Computed values

LDA (VWN) predicts that VPt (P4/mmm) has a density of states within about 0.2 eV of the Fermi level of 0.718 states/eV per atom and a mean Fermi velocity of 4.479 10⁵ m/s. HSE06 hybrid DFT predicts that Mg₆RhIn₂ (P6̄2m) has a density of states within about 0.2 eV of the Fermi level of 0.278 states/eV per atom. DFT (PBEsol) gives Sc2SeS (R-3m) a density of states within about 0.2 eV of the Fermi level of 0.496 states/eV per atom, a mean Fermi velocity of 4.240 10⁵ m/s, a shear modulus (Hill average) of 50.36 GPa, a Young's modulus (Hill average) of 129.0 GPa, an elastic constant C11 of 160.0 GPa and an elastic constant C12 of 58.63 GPa. r2SCAN+SOC predicts that Hf4RuAlC2 (P-6m2) has a density of states within about 0.2 eV of the Fermi level of 0.501 states/eV per atom. WC gives HfZrCTe (P6̄m2) a density of states within about 0.2 eV of the Fermi level of 0.232 states/eV per atom. HSE03+SOC gives CaTaIr (P4/nmm) (on the lattice of CaHfIr) a density of states within about 0.2 eV of the Fermi level of 0.626 states/eV per atom. HSE06+D3(BJ) predicts that SiS₂F₅ (C2/m) (on the lattice of SiSe2F5) has a density of states within about 0.2 eV of the Fermi level of 0.133 states/eV per atom. HSE06+D3(BJ) gives 1T-NbTe₂ (P3̄m1) (+2.25% uniaxial strain along [11-20]) a density of states within about 0.2 eV of the Fermi level of 0.504 states/eV per atom, a mean Fermi velocity of 5.780 10⁵ m/s, an energy relative to the unstrained cell of 3.816 meV/atom and a uniaxial stress, positive in tension of 2.417 GPa. DFT-LDA gives CsCl-type LuZn a density of states within about 0.2 eV of the Fermi level of 0.877 states/eV per atom and a mean Fermi velocity of 3.877 10⁵ m/s. r2SCAN+rVV10 predicts that ScNi₄Cu (F4̄3m) has a density of states within about 0.2 eV of the Fermi level of 0.993 states/eV per atom. DFT-LDA gives BaLaZn2Si2 (P-3m1) a density of states within about 0.2 eV of the Fermi level of 0.617 states/eV per atom. DFT (PBEsol) predicts that CuGaZn (P4/nmm) (on the lattice of CuGaAl) has a density of states within about 0.2 eV of the Fermi level of 0.338 states/eV per atom, a Drude plasma energy (mean over directions) of 8.660 eV, a Drude plasma energy (in the basal plane) of 8.930 eV, a Drude plasma energy (along c) of 8.093 eV, a resistivity times mean free path, ρλ (mean over directions) of 8.066 10⁻¹⁶ Ω m² and a resistivity times mean free path, ρλ (in the basal plane) of 7.569 10⁻¹⁶ Ω m². v2-sregTM predicts that AgPtNiZn (I4̄m2) (on the lattice of MgPtNiZn) has a density of states within about 0.2 eV of the Fermi level of 0.496 states/eV per atom, a mean Fermi velocity of 5.520 10⁵ m/s and a largest spin moment on one atom of 0.000 μB. HSE06 hybrid DFT predicts that FeNi₃Al₄ (P4/mmm) (+1.2% biaxial strain in the (100) plane) has a density of states within about 0.2 eV of the Fermi level of 0.252 states/eV per atom, an energy relative to the unstrained cell of 3.050 meV/atom and a mean in-plane stress, positive in tension of 3.289 GPa. BLYP+SOC gives CdZrIrNi (F4̄3m) a density of states within about 0.2 eV of the Fermi level of 0.665 states/eV per atom. r2SCAN meta-GGA gives MnRh₂Ga (Fm3̄m) (+0.75% uniaxial strain along [001]) a density of states within about 0.2 eV of the Fermi level of 0.585 states/eV per atom, a mean Fermi velocity of 3.203 10⁵ m/s, a spin polarisation near the Fermi level of 61.93 %, a largest spin moment on one atom of 3.856 μB, an energy relative to the unstrained cell of 0.417 meV/atom and a uniaxial stress, positive in tension of 1.333 GPa.